Rb2Au12Sn7 [P-3] | r2SCAN meta-GGA | net moment: 0.00 μB per atom
double perovskite La2MgSnO6 | HSE06 hybrid DFT | net moment: 0.00 μB per atom
Ag4CuBr5 [R3m] | r2SCAN+rVV10 | net moment: 0.00 μB per atom
YZr3N4 [R-3m] | r2SCAN meta-GGA | net moment: 0.00 μB per atom
Nb5Te8 [C2/m] | r2SCAN+rVV10 | net moment: 0.00 μB per atom
RhNb9Se20 [P-1] | r2SCAN+rVV10 | net moment: 0.00 μB per atom
Ce11O20 [P-1] | r2SCAN meta-GGA (remark: the magnetic order is undecided) | net moment: 0.13 μB per atom
ThWGe2 [Pnma] | r2SCAN+rVV10 | net moment: 0.00 μB per atom
Ag8GaAl7O16 [P1] | r2SCANh | net moment: 0.00 μB per atom
NdCo2Ge2 [I4/mmm] | r2SCAN meta-GGA (remark: 4f moments left out) | net moment: 0.00 μB per atom
Ag2Zn2F7 [Fd-3m] | r2SCAN meta-GGA (remark: the magnetic order is undecided) | net moment: 0.09 μB per atom
Ta5W3 [P4/mmm] | r2SCAN meta-GGA | net moment: 0.00 μB per atom
Nd2CuGe3 [Fmmm] | r2SCAN meta-GGA (remark: 4f moments left out) | net moment: 0.00 μB per atom
LiDy4S5 [I4/m] | r2SCAN+rVV10 (remark: 4f moments left out) | net moment: 0.00 μB per atom
InSb3S6 [Cmc21] | HSE06+D3 | net moment: 0.00 μB per atom
Hg8Cd7WTe8S8 [P1] | r2SCAN+rVV10 | net moment: 0.00 μB per atom
Sc3Bi2Te [P-62m] | r2SCAN+rVV10 | net moment: 0.00 μB per atom
SrMg3Cr8F48 [P-1] | r2SCAN+U+rVV10 (remark: the magnetic order is undecided) | net moment: 0.13 μB per atom
Ti2Nb3C5 [Immm] | r2SCAN meta-GGA | net moment: 0.00 μB per atom
CdInGaTe4 [I-4] | r2SCAN meta-GGA | net moment: 0.00 μB per atom
Cu12NbO4(PO4)3 [P3m1] | r2SCANh | net moment: 0.00 μB per atom
β-molybdenum disilicide | r2SCAN meta-GGA | net moment: 0.00 μB per atom
GdFeO3-type YVO3 | r2SCAN+U | net moment: 0.00 μB per atom
PtSe [P42/mmc] | r2SCAN meta-GGA | net moment: 0.00 μB per atom